Task: estimate the r2SCAN+rVV10 result for a shorted capacitor of polar (Pca21) Hf0.5Zr0.5O2 (001) between Si-ended CoSi2(001) electrodes (6 cation planes thick, ordered alloy, fluorite-type CoSi2 strained to fit the film, abrupt single-domain model, polarization counted from cubic fluorite, at the interface that the polarization points toward) (remark: not checked against measurements; the electrode is strained by up to 5.1%).
Answer: out-of-plane separation Δz between the film's outermost cations and the electrode's terminating plane 2.31 angstrom, buckling Δz of the first electrode plane 0.07 angstrom, Bader charge summed over the near half of the electrode, per interface area 1.60 e/nm², average Bader charge per O atom in the film's outermost O layer -1.49 e and Δz_max of the film's O beyond its outermost cations 0.62 angstrom

Q: What does r2SCAN+rVV10 give for a shorted capacitor of polar (Pca21) ZrO2 (001) between Si-ended NiSi2(001) electrodes (8 cation planes thick, fluorite-type NiSi2 strained to fit the film, abrupt single-domain model, polarization counted from cubic fluorite, at the interface that the polarization points toward) (remark: not checked against measurements; the electrode is strained by up to 5.8%; an electrode reconstructed)?
A: The out-of-plane separation Δz between the film's outermost cations and the electrode's terminating plane is 2.28 angstrom, the buckling Δz of the first electrode plane is 0.03 angstrom, the Bader charge summed over the near half of the electrode, per interface area is 1.85 e/nm², the average Bader charge per O atom in the film's outermost O layer is -1.50 e and the Δz_max of the film's O beyond its outermost cations is 0.58 angstrom.

Q: What does r2SCAN+rVV10 give for a hexagonal wurtzite ZnO(0001) slab between the Si-terminated (111) surfaces of two NiSi2 electrodes shorted together (8 cation planes thick, fluorite-type NiSi2 strained to fit the film, abrupt single-domain model, at the interface that the polarization points toward) (remark: not checked against measurements)?
A: The out-of-plane separation Δz between the film's outermost cations and the electrode's terminating plane is 2.21 angstrom, the buckling Δz of the first electrode plane is 0.01 angstrom, the Bader charge summed over the near half of the electrode, per interface area is -0.94 e/nm², the average Bader charge per O atom in the film's outermost O layer is -1.25 e and the Δz_max of the film's O beyond its outermost cations is -0.68 angstrom.

Task: estimate the r2SCAN+rVV10 result for a short-circuited Cr(001)/BaTiO3(001)/Cr(001) capacitor with a tetragonal P4mm film (17 cation planes thick, ending in TiO2, bcc Cr strained to fit the film, abrupt single-domain model, at the interface that the polarization points toward) (remark: not checked against measurements).
Answer: out-of-plane separation Δz between the film's outermost cations and the electrode's terminating plane 1.82 angstrom, buckling Δz of the first electrode plane 0.00 angstrom, Bader charge summed over the near half of the electrode, per interface area 2.84 e/nm², average Bader charge per O atom in the film's outermost O layer -1.26 e and Δz_max of the film's O beyond its outermost cations -0.06 angstrom

Task: estimate the r2SCAN+rVV10 result for a hexagonal wurtzite Al0.67Sc0.33N(0001) slab between the C-terminated (111) surfaces of two TaC electrodes shorted together (8 cation planes thick, ordered alloy with zigzag chains of the rarer cation, rock-salt TaC strained to fit the film, abrupt single-domain model, at the interface that the polarization points toward) (remark: not checked against measurements).
Answer: out-of-plane separation Δz between the film's outermost cations and the electrode's terminating plane 2.10 angstrom, buckling Δz of the first electrode plane 0.04 angstrom, Bader charge summed over the near half of the electrode, per interface area -5.57 e/nm², average Bader charge per N atom in the film's outermost N layer -2.21 e and Δz_max of the film's N beyond its outermost cations -0.52 angstrom

Q: What does r2SCAN+rVV10 give for a short-circuited SrRuO3/BaTiO3/SrRuO3 (001) capacitor with a tetragonal P4mm film and SrO-terminated electrodes (9 cation planes thick, ending in TiO2, cubic perovskite SrRuO3 strained to fit the film, abrupt single-domain model, polarity named as it started, at the interface that the polarization points away from) (remark: not checked against measurements; the film lost most of its polarization as it relaxed)?
A: The out-of-plane separation Δz between the film's outermost cations and the electrode's terminating plane is 1.91 angstrom, the buckling Δz of the first electrode plane is 0.00 angstrom, the Bader charge summed over the near half of the electrode, per interface area is 1.30 e/nm², the average Bader charge per O atom in the film's outermost O layer is -1.31 e and the Δz_max of the film's O beyond its outermost cations is 0.03 angstrom.

Task: estimate the r2SCAN+rVV10 result for a parallel-plate capacitor of wurtzite-type Al0.67Sc0.33N(0001) with both Al(111) plates grounded (12 cation planes thick, ordered alloy with zigzag chains of the rarer cation, fcc Al strained to fit the film, abrupt single-domain model, at the interface that the polarization points toward) (remark: not checked against measurements; an electrode reconstructed).
Answer: out-of-plane separation Δz between the film's outermost cations and the electrode's terminating plane 2.70 angstrom, buckling Δz of the first electrode plane 0.08 angstrom, Bader charge summed over the near half of the electrode, per interface area -2.95 e/nm², average Bader charge per N atom in the film's outermost N layer -2.24 e and Δz_max of the film's N beyond its outermost cations -0.52 angstrom

Q: What does r2SCAN+rVV10 give for an orthorhombic (Pca2_1) ZrO2(001) ferroelectric capacitor with Ta-terminated TaN(111) electrodes at zero bias (8 cation planes thick, rock-salt TaN strained to fit the film, abrupt single-domain model, polarization counted from cubic fluorite, at the interface that the polarization points away from) (remark: not checked against measurements; an electrode reconstructed)?
A: The out-of-plane separation Δz between the film's outermost cations and the electrode's terminating plane is 2.86 angstrom, the buckling Δz of the first electrode plane is 0.17 angstrom, the Bader charge summed over the near half of the electrode, per interface area is 5.01 e/nm², the average Bader charge per O atom in the film's outermost O layer is -1.35 e and the Δz_max of the film's O beyond its outermost cations is 1.64 angstrom.